DFT results

r2SCAN predicts that the (10-11) surface of CsTe2O6 in R-3m has an ionization energy of 5.2 eV. r2SCAN gives the (20-1) surface of Ba16TiSn7O32 in C2/m an ionization energy of 3.8 eV. r2SCAN predicts that the (0001) surface of Y3BiO6 in R-3 has an ionization energy of 4.0 eV. r2SCAN+rVV10 gives a (001)-oriented surface of Rb2TaNiSe4 in C2/c an ionization energy of 3.9 eV. r2SCAN+U+rVV10 gives a (103)-oriented surface of Magnéli phase V7O13 an ionization energy of 5.3 eV. r2SCAN predicts that a (110)-oriented surface of Hg2SeS in P-4m2 has an ionization energy of 5.6 eV. r2SCAN gives the (010) surface of Mg2GaSbN4 in Pc an ionization energy of 5.3 eV. r2SCAN gives a (010)-oriented surface of AgMgGaTe3 in Cm an ionization energy of 5.4 eV. r2SCAN gives a (11-1)-oriented surface of SnGeO4 in P2_1/c an ionization energy of 7.9 eV. r2SCAN+rVV10 predicts that a (001)-oriented surface of ZrSeS2 in P2_1/m has an ionization energy of 5.6 eV. r2SCAN gives the (110) surface of KLiTiO3 in Cmcm an ionization energy of 5.0 eV. r2SCAN predicts that the (130) surface of CaSc2O4 in Cmcm has an ionization energy of 4.9 eV. r2SCAN predicts that a (11-2)-oriented surface of Y5Mo2O12 in C2/m has an ionization energy of 4.1 eV. r2SCAN predicts that a (010)-oriented surface of ε-VO(PO4) in Cc has an ionization energy of 8.4 eV. r2SCAN gives a (001)-oriented surface of Zn2Sn2As3N in C2 an ionization energy of 5.0 eV. r2SCAN predicts that a (10-2)-oriented surface of AgZnPO4 in P2_1/c has an ionization energy of 6.4 eV. r2SCAN gives a (201)-oriented surface of Y8Sc7SbO24 in P-1 an ionization energy of 4.5 eV. r2SCAN gives a (110)-oriented surface of chalcopyrite ZnSiAs2 an ionization energy of 5.4 eV. r2SCAN gives a (101)-oriented surface of Cd2GeS4 in I-42m an ionization energy of 6.6 eV. r2SCAN predicts that the (31-1) surface of Ba2Zr3S8 in C2/m has an ionization energy of 5.9 eV. r2SCAN+rVV10 predicts that the (100) surface of LaAgTe2 in P2/m has an ionization energy of 5.4 eV. r2SCAN+rVV10 predicts that a (102)-oriented surface of Mg2TeS in I-42d has an ionization energy of 6.0 eV. r2SCAN gives the (001) surface of Ca2Zn(PO4)2 in C2/m an ionization energy of 7.3 eV. r2SCAN predicts that the (001) surface of Y2Si2O7 in P21/m has an ionization energy of 7.5 eV. r2SCAN+rVV10 predicts that a (110)-oriented surface of Ga2SiTe in I-42d has an ionization energy of 5.0 eV. r2SCAN predicts that a (001)-oriented surface of Cu10Hg3Zn2Sn5S20 in C2 has an ionization energy of 5.1 eV. r2SCAN+rVV10 gives the (01-12) surface of delafossite AgAlO2 in R-3m an ionization energy of 5.3 eV. r2SCAN predicts that a (10-11)-oriented surface of CaBe2P2 in P-3m1 has an ionization energy of 3.9 eV. r2SCAN+rVV10 gives a (102)-oriented surface of ZnGa2GeN4 in I-42m an ionization energy of 5.6 eV. r2SCAN gives a (10-2)-oriented surface of δ-Y2S3 an ionization energy of 6.6 eV.